Calculated properties

## amorphous InGaZnO4 of low density (5.24 g/cm³), In atom (neighbours O at 2.09, 2.10, 2.15, 2.29, 2.29 and 2.43 Å; nearest metal Zn at 2.98 Å; 4.87 Å from the defect) at an O vacancy holding one H (charge 0; as H on metal; the missing O was bonded to 2 Ga and 1 Zn; nearest metals Ga at 1.8 Å, Ga at 2.0 Å, Zn at 2.3 Å, In at 3.4 Å and In at 3.9 Å)
LAK on r²SCAN geometries results
remark: not checked against measurements; a learned potential made the glass; it may ionize in a larger cell; the isotropic part lacks core polarization; this form is never the stable one in HSE06
isotropic hyperfine parameter a for In-115: 92.0 MHz
smallest-magnitude principal value of the ¹¹⁵In hyperfine tensor: 89.0 MHz
¹¹⁵In hyperfine coupling tensor principal component (intermediate in magnitude): 89.0 MHz
¹¹⁵In hyperfine coupling tensor principal component (largest in magnitude): 96.0 MHz